Simulation summary

zircon (ZrSiO₄), migration of the As interstitial, path: the lowest for long-range travel along one line, charge +3 by r2SCAN (remark: a rival form or path lies close; not checked against measurements) → lowest principal value of the migration dipole tensor, P_saddle − ⟨P_ground⟩ with the ground state averaged over its orientations (positive when it dilates the lattice) -4.8 eV, middle principal value of the elastic dipole difference between the transition state and the orientational average of the ground state, positive for expansion -1.2 eV, highest principal value of the activation elastic dipole tensor (saddle point minus orientation-averaged ground state, positive for expansion) 5.3 eV
3C-SiC (F-43m), migration of the Al_Si–V_Si pair, path: the lowest for long-range travel, charge -1 by HSE06 (remark: a change of spin could lower the barrier; the pair may not be bound; not checked against measurements) → lowest principal value of the migration dipole tensor, P_saddle − ⟨P_ground⟩ with the ground state averaged over its orientations (positive when it dilates the lattice) 5.9 eV, middle principal value of the elastic dipole difference between the transition state and the orientational average of the ground state, positive for expansion 12.5 eV, highest principal value of the activation elastic dipole tensor (saddle point minus orientation-averaged ground state, positive for expansion) 31.9 eV
rhombohedral LaAlO3 (R-3c), V migration by the interstitial mechanism, path: the lowest for long-range travel along one line, charge +2 by r2SCAN (remark: rough, as the host's stress is far from linear; a rival form or path lies close; the supercell may bias an open shell's anisotropy; not checked against measurements) → lowest principal value of the migration dipole tensor, P_saddle − ⟨P_ground⟩ with the ground state averaged over its orientations (positive when it dilates the lattice) -9.5 eV, middle principal value of the elastic dipole difference between the transition state and the orientational average of the ground state, positive for expansion -6.3 eV, highest principal value of the activation elastic dipole tensor (saddle point minus orientation-averaged ground state, positive for expansion) 23.6 eV
θ-Al₂O₃, migration of the Ta interstitial, path: the lowest for long-range travel along one line, charge +2 by r2SCAN (remark: a rival form or path lies close; the supercell may bias an open shell's anisotropy; not checked against measurements) → lowest principal value of the migration dipole tensor, P_saddle − ⟨P_ground⟩ with the ground state averaged over its orientations (positive when it dilates the lattice) -4.9 eV, middle principal value of the elastic dipole difference between the transition state and the orientational average of the ground state, positive for expansion 0.2 eV, highest principal value of the activation elastic dipole tensor (saddle point minus orientation-averaged ground state, positive for expansion) 4.3 eV
zinc-blende GaP (F-43m), migration of the As_P–V_P pair, path: the lowest for long-range travel, charge -1 by PBEsol (remark: a rival form or path lies close; not checked against measurements) → lowest principal value of the migration dipole tensor, P_saddle − ⟨P_ground⟩ with the ground state averaged over its orientations (positive when it dilates the lattice) -5.9 eV, middle principal value of the elastic dipole difference between the transition state and the orientational average of the ground state, positive for expansion 3.3 eV, highest principal value of the activation elastic dipole tensor (saddle point minus orientation-averaged ground state, positive for expansion) 13.2 eV
cubic Sc2O3 (Ia-3), In migration by the interstitial mechanism, path: the lowest for long-range travel, charge +1 by PBEsol (remark: a rival form or path lies close; not checked against measurements) → lowest principal value of the migration dipole tensor, P_saddle − ⟨P_ground⟩ with the ground state averaged over its orientations (positive when it dilates the lattice) 7.1 eV, middle principal value of the elastic dipole difference between the transition state and the orientational average of the ground state, positive for expansion 9.7 eV, highest principal value of the activation elastic dipole tensor (saddle point minus orientation-averaged ground state, positive for expansion) 13.9 eV
rutile GeO₂, migration of the Ta interstitial, path: the lowest for long-range travel along one line, charge +3 by r2SCAN (remark: a rival form or path lies close; not checked against measurements) → lowest principal value of the migration dipole tensor, P_saddle − ⟨P_ground⟩ with the ground state averaged over its orientations (positive when it dilates the lattice) -16.9 eV, middle principal value of the elastic dipole difference between the transition state and the orientational average of the ground state, positive for expansion -5.0 eV, highest principal value of the activation elastic dipole tensor (saddle point minus orientation-averaged ground state, positive for expansion) 7.2 eV
HfSiO₄ (I4₁/amd), migration of the Pd interstitial, path: the lowest for long-range travel along one line, charge +2 by HSE06 (remark: not checked against measurements) → lowest principal value of the migration dipole tensor, P_saddle − ⟨P_ground⟩ with the ground state averaged over its orientations (positive when it dilates the lattice) -2.8 eV, middle principal value of the elastic dipole difference between the transition state and the orientational average of the ground state, positive for expansion 1.3 eV, highest principal value of the activation elastic dipole tensor (saddle point minus orientation-averaged ground state, positive for expansion) 2.0 eV
c-BAs, migration of the K interstitial, path: the lowest for long-range travel, charge +1 by HSE06 (remark: not checked against measurements) → lowest principal value of the migration dipole tensor, P_saddle − ⟨P_ground⟩ with the ground state averaged over its orientations (positive when it dilates the lattice) -11.8 eV, middle principal value of the elastic dipole difference between the transition state and the orientational average of the ground state, positive for expansion -6.1 eV, highest principal value of the activation elastic dipole tensor (saddle point minus orientation-averaged ground state, positive for expansion) 20.8 eV